First-principles data

At the DFT-r2SCAN level, tetragonal La3Si2 (space group P4/mbm, tetragonal) shows a distance between nearest silicon atoms of 2.44 Å and a shortest La–Si distance of 3.23 Å.

According to r2SCAN+rVV10, hexagonal Bi5YLa3 (space group P6_3/mcm, hexagonal) has a shear modulus μ of 29.5 GPa, a Young's modulus E of 75.5 GPa, a transverse contraction ratio of 0.28, a density of 9.13 g/cc, a hydrostatic bulk modulus of 57.4 GPa and a universal elastic anisotropy index of 0.09.

According to r2SCAN+rVV10, monoclinic Ba6As3P (space group P2_1/c, monoclinic) has an average partial charge on barium by Bader partitioning of 1.27 e, an average partial charge on arsenic by Bader partitioning of -1.90 e and an average partial charge on phosphorus by Bader partitioning of -1.92 e.

At the DFT-r2SCAN level, monoclinic ZnLa2Ge (space group P2_1/m, monoclinic) shows a K/G of 1.85, a speed of sound (longitudinal) of 3.86 km/s, a S-wave velocity VS of 2.16 km/s, an average elastic wave velocity vm of 2.40 km/s, a TD of 238 K and a minimum lattice contribution to the thermal conductivity of 0.50 W/m·K.

At the DFT-r2SCAN level, orthorhombic HgLiAs (space group Fddd, orthorhombic) shows an energy offset between the first and second valence bands of 0.00 eV.

At the r2SCAN+U shifted to the HSE06 gap level, KUCl4 (space group C2/c) shows a direct optical absorption onset E_onset at 10 μm⁻¹ of 0.85 eV and an ideal solar cell efficiency for a 0.5 μm thick absorber with direct absorption only of 25.3 %.

At the r2SCAN+U level, orthorhombic FeCuPb2Sr2O6 (space group Pnc2, orthorhombic) shows a Pb 6s orbital occupancy per atom of 1.7, a VBM-referenced center of mass of the occupied Pb 6s partial DOS of -6.99 eV, a Pb 6p orbital occupancy per atom of 1.3, a VBM-referenced center of mass of the occupied Pb 6p partial DOS of -3.63 eV, a Cu 3d orbital occupancy per atom of 9.6 and a VBM-referenced center of mass of the occupied Cu 3d partial DOS of -2.01 eV.

At the DFT-r2SCAN level, orthorhombic In4Pt2Sr (space group Pnma, orthorhombic) shows a Sr 4d PDOS at EF (states/eV/Sr atom) of 0.43, a Pt 5d PDOS at EF (states/eV/Pt atom) of 0.22, an In 5s PDOS at EF (states/eV/In atom) of 0.073 and an In 5p PDOS at EF (states/eV/In atom) of 0.37.

At the DFT-r2SCAN level, Ca3Mg2Ni7 (space group R-3m) shows an average partial charge on calcium by Bader partitioning of 1.27 e, an average partial charge on magnesium by Bader partitioning of 1.45 e and an average partial charge on nickel by Bader partitioning of -0.96 e.

According to DFT-r2SCAN, Bi3GaO6 (space group P21/c) has a density of states effective mass for electrons of 2.9 mₑ, a conduction band effective density of states Nc at room temperature of 1.2e+20 cm⁻³, a spacing of the two lowest CBs of 0.00 eV, an effective mass of a hole (m*h) of 3.0 mₑ, a density of states effective mass of holes of 9.7 mₑ and an effective density of states in the valence band at room temperature of 7.6e+20 cm⁻³.

At the DFT-r2SCAN level, tetragonal CuPmOS (space group P4/nmm, tetragonal) (remark: 4f levels left out) shows a hull distance of 11 meV/atom and a density of 6.64 g/cc.

At the DFT-r2SCAN level, LiTaN2 (space group C2/c) shows a hole effective mass at 2° from the c axis of 0.73 mₑ, an effective hole mass parallel to b of 0.88 mₑ and a valence-band hole effective mass at an angle of 2° to the reciprocal axis a* of 1.3 mₑ.

According to r2SCAN+rVV10, monoclinic Mg3Tl2Br8 (space group C2/m, monoclinic) has a hole band mass in a direction inclined at 12° to [100] of 0.54 mₑ, an effective mass of holes at 12° to the ab-plane normal of 1.5 mₑ and an effective hole mass parallel to b of 2.9 mₑ.

According to DFT-r2SCAN, tetragonal BiSn3Sc2 (space group I4_1/amd, tetragonal) has a density of states at the Fermi level with spin-orbit coupling of 0.37 per eV per atom.

At the DFT-r2SCAN level, BaSrGa2Si2 (space group P-3m1) shows an EFG Vzz (Ba) of -2.54 ×10²¹ V/m², a barium electric field gradient (EFG) asymmetry parameter of 0.00, a magnitude of e²qQ/h at the Ba site of 14.5 MHz, a highest Ba NQR frequency of 7.25 MHz, an EFG Vzz (Sr) of 1.00 ×10²¹ V/m² and a strontium electric field gradient (EFG) asymmetry parameter of 0.00.

At the DFT-r2SCAN level, tetragonal Zn3Cu2V (space group P4/mmm, tetragonal) shows an unscreened plasma energy of the conduction electrons of 5.21 eV, a lowest bare plasma energy over all polarisations of 3.27 eV, a lowest plasmon energy of 14.27 eV, a Q_LSP (−ε′/ε″) at 633 nm of 0.24, a percentage of solar radiation absorbed by an opaque slab of 35 % and a daylight transmission at 10 nm thickness of 19 %.

At the DFT-r2SCAN level, orthorhombic Sn8PdY4 (space group Pmm2, orthorhombic) shows a reflectance at 450 nm of 52 %, a reflectance at 550 nm of 55 %, a reflectance at 633 nm of 55 % and a reflectance at 650 nm of 56 %.

At the DFT-r2SCAN level, hexagonal GaIrTh (space group P-62m, hexagonal) shows a mean Th Bader volume of 21.2 Å^3, a mean Ir Bader volume of 24.5 Å^3 and a mean Ga Bader volume of 16.0 Å^3.

According to r2SCAN+rVV10 shifted to the HSE06 gap, triclinic PdPb2CsBr8 (space group P-1, triclinic) has a theoretical energy difference ΔE (absorption onset minus band gap) of 0.13 eV, a direct optical absorption onset E_onset at 10 μm⁻¹ of 1.50 eV, an α at 589 nm (direct transitions only) of 12 per μm and an ideal solar cell efficiency for a 0.5 μm thick absorber with direct absorption only of 24.4 %.

According to DFT-r2SCAN, monoclinic PaBa2Tl3O6 (space group C2/m, monoclinic) has a shortest Pa–O distance of 2.15 Å, a shortest Tl–O distance of 2.60 Å and a shortest Ba–O distance of 2.65 Å.

According to DFT-r2SCAN, ε-ZrH2 (space group I4/mmm) has a C11 of 231 GPa, a C12 of 96.0 GPa, a C13 of 110 GPa, a C33 of 163 GPa, a C44 of 32.0 GPa and a C66 of 6.3 GPa.

According to DFT-r2SCAN, tetragonal InMn4Hf5 (space group P4/mmm, tetragonal) has a Hf 5d orbital occupancy per atom of 3.2, a normalized first moment of the occupied Hf 5d projected density of states about EF of -2.11 eV, a Mn 3d orbital occupancy per atom of 5.8, a normalized first moment of the occupied Mn 3d projected density of states about EF of -1.93 eV, an In 5s orbital occupancy per atom of 1.0 and a normalized first moment of the occupied In 5s projected density of states about EF of -6.49 eV.

At the r2SCAN+rVV10 level, monoclinic CH3KO4S (space group P2_1/c, monoclinic) shows a mean K Bader volume of 18.9 Å^3, a mean H Bader volume of 6.0 Å^3, a mean C Bader volume of 9.2 Å^3, a mean O Bader volume of 15.7 Å^3 and a mean S Bader volume of 3.6 Å^3.

At the r2SCAN+U level, T-phase FeBiO3 shows a density of 7.83 g/cc. Experiment gives FeBiO3 (rhombohedral R3c) a density of 8.33 g/cm³ (powder, X-ray density, XRD Rietveld).

At the r2SCAN+U+rVV10 level, KMgCoCl5 (space group C2/c) shows an EFG Vzz (K) of 1.99 ×10²¹ V/m², a potassium electric field gradient (EFG) asymmetry parameter of 0.19, a magnitude of e²qQ/h at the K site of 2.90 MHz, a highest K NQR frequency of 1.46 MHz, an EFG Vzz (Mg) of -1.44 ×10²¹ V/m² and a magnesium electric field gradient (EFG) asymmetry parameter of 0.49.

According to r2SCAN shifted to the HSE06 gap + SOC, monoclinic UNaO3Cl (space group P2_1/m, monoclinic) has a long-wavelength index of refraction of 1.88, an optical dielectric constant of 3.55, a refractive index at a wavelength of 589 nm of 1.95, a long-wavelength refractive-index anisotropy of 0.117, a birefringence at 589 nm of 0.145 and an Abbe number (νd) of 18.

According to DFT-r2SCAN, YbAuIn (space group P-62m) has a (ρλ)_max (worst transport axis) of 19.1 ×10⁻¹⁶ Ω m².

At the r2SCAN+U level, trigonal TiMnTeO6 (space group P-31c, trigonal) shows a magnitude of e²qQ/h at the Ti site of 17.1 MHz, a highest Ti NQR frequency of 3.67 MHz, an EFG Vzz (Te) of 2.37 ×10²¹ V/m², a tellurium electric field gradient (EFG) asymmetry parameter of 0.00, an EFG Vzz (O) of 9.47 ×10²¹ V/m² and an oxygen electric field gradient (EFG) asymmetry parameter of 0.58.

At the r2SCAN shifted to the HSE06 gap level, trigonal PbBAsO5 (space group P3_1, trigonal) shows an index of refraction at 589 nm for light polarized perpendicular to the c-axis of 1.92 and a nc(589 nm) of 1.96.

According to DFT-r2SCAN, tetragonal In2TiMg (space group P4/mmm, tetragonal) has a cell volume per atom of 20.7 Å^3/atom.

According to DFT-r2SCAN, orthorhombic Ga4Pt4Sc3 (space group Immm, orthorhombic) has a mean Sc Bader volume of 11.0 Å^3, a mean Pt Bader volume of 25.4 Å^3 and a mean Ga Bader volume of 14.5 Å^3.

At the DFT-r2SCAN level, tetragonal InIr2RhB (space group P4/mmm, tetragonal) shows a (ρλ)_max (worst transport axis) of 14.2 ×10⁻¹⁶ Ω m².